r²SCAN gives orthorhombic MgYGaO4 (#74) a ρ_calc of 4.867 g/cm³, a mean nearest-neighbour distance of 1.973 Å, a lattice parameter a of 6.132 Å, a unit-cell edge length b of 6.348 Å, a lattice parameter c of 8.657 Å and a mean Y-site bond distance (CN = 6) of 2.226 Å.

r²SCAN predicts that L12 Cu3Ag has a ρ_calc of 9.575 g/cm³, a mean nearest-neighbour distance of 2.635 Å, a lattice parameter a of 3.727 Å and a mean Ag-site bond distance (CN = 12) of 2.635 Å.

r²SCAN predicts that B2 AuMg (Pm-3m) (+2.25% biaxial strain in the (001) plane) has a ρ_calc of 10.37 g/cm³, a mean nearest-neighbour distance of 2.846 Å, a smallest first-neighbour distance of gold of 2.846 Å, a first-shell Au bond distance (max.) of 2.846 Å and a lattice strain Δd/d0 of the (001) planes of -3.181 %.

HSE06+D3 gives Mn2F3I (Cm) (remark: not the ground state) a ρ_calc of 3.481 g/cm³, a mean nearest-neighbour distance of 2.139 Å, a lattice parameter a of 10.96 Å, a unit-cell edge length b of 6.270 Å, a lattice parameter c of 4.230 Å and an angle β between the conventional lattice vectors a and c of 105.3 deg.

r²SCAN gives tetragonal Cu2MgGeSe4 (#121) a ρ_calc of 4.955 g/cm³, a mean nearest-neighbour distance of 2.428 Å, a lattice parameter a of 5.720 Å, a lattice parameter c of 11.06 Å and a mean Mg-site bond distance (CN = 4) of 2.590 Å.

r²SCAN gives tetragonal Ga2S5 (#87) a ρ_calc of 3.348 g/cm³, a lattice parameter a of 6.930 Å, a lattice parameter c of 6.192 Å and an average S-site bond length (first coordination sphere) of 2.343 Å.

r²SCAN+rVV10 gives NbWSeTe3 (P3m1) a ρ_calc of 8.089 g/cm³, a mean nearest-neighbour distance of 2.695 Å, a lattice parameter a of 3.557 Å, a lattice parameter c of 13.84 Å and a mean W-site bond distance (CN = 6) of 2.727 Å.

r²SCAN gives tetragonal Zn4CdS5 (#119) a ρ_calc of 4.300 g/cm³, a mean nearest-neighbour distance of 2.358 Å, a lattice parameter a of 3.864 Å, a lattice parameter c of 27.63 Å and a mean Zn-site bond distance (CN = 4) of 2.342 Å.

PBEsol gives trigonal HgAsP (#156) a ρ_calc of 7.117 g/cm³, a mean nearest-neighbour distance of 2.713 Å, a lattice parameter a of 3.399 Å and a mean As-site bond distance (CN = 3) of 2.370 Å.

r²SCAN predicts that YGa3Al2N6 (P-4m2) has a ρ_calc of 5.013 g/cm³, a mean nearest-neighbour distance of 1.959 Å, a lattice parameter a of 3.243 Å, a lattice parameter c of 13.73 Å and a mean Y-site bond distance (CN = 4) of 2.199 Å.

r²SCAN predicts that monoclinic Cu2HgSiSTe3 (#8) has a ρ_calc of 6.230 g/cm³, a mean nearest-neighbour distance of 2.417 Å, a lattice parameter a of 8.465 Å, a unit-cell edge length b of 8.507 Å, a lattice parameter c of 7.040 Å and an angle β between the conventional lattice vectors a and c of 125.9 deg.

HSE06+D3 gives orthorhombic Br3F (#36) a ρ_calc of 3.422 g/cm³, a mean nearest-neighbour distance of 2.083 Å, a lattice parameter a of 7.476 Å, a unit-cell edge length b of 8.599 Å, a lattice parameter c of 7.809 Å and an average Br-site bond length (first coordination sphere) of 2.164 Å.

r²SCAN gives rhombohedral Ca2Pt3Sb (#166) a ρ_calc of 10.95 g/cm³, a mean nearest-neighbour distance of 2.873 Å, a lattice parameter a of 5.630 Å, a lattice parameter c of 13.05 Å and a mean Pt-site bond distance (CN = 12) of 3.003 Å.

r²SCAN predicts that monoclinic CsAuTe3 (#15) has a ρ_calc of 5.947 g/cm³, a mean nearest-neighbour distance of 2.859 Å, a lattice parameter a of 7.293 Å, a unit-cell edge length b of 13.36 Å, a lattice parameter c of 8.375 Å and an angle β between the conventional lattice vectors a and c of 102.8 deg.

r²SCAN predicts that CuPd2 (I4/mmm) has a ρ_calc of 11.03 g/cm³, a mean nearest-neighbour distance of 2.622 Å, a lattice parameter a of 2.734 Å, a lattice parameter c of 11.13 Å and a mean Cu-site bond distance (CN = 12) of 2.659 Å.

r²SCAN gives orthorhombic NaPS3 (#71) a ρ_calc of 2.008 g/cm³, a mean nearest-neighbour distance of 2.229 Å, a lattice parameter a of 6.893 Å, a unit-cell edge length b of 8.080 Å, a lattice parameter c of 8.919 Å and a mean Na-site bond distance (CN = 13) of 3.477 Å.